compound; system; theory; remark; result
isolated neutral Ne–Lu diatomic system; different orbitals for different spins, lowest state found; scalar-relativistic r²SCAN; spin-contaminated, so the true ground state's may differ; "net number of unpaired electrons at 0.7 Å 1; net number of unpaired electrons at 0.8 Å 1"
isolated neutral Au–Tl diatomic system; lowest-lying state found, central collision (b = 0), energy in the centre-of-mass frame; scalar-relativistic MP2; not checked against measurements; distance of closest approach r0 at E = 300 eV 1.061 Å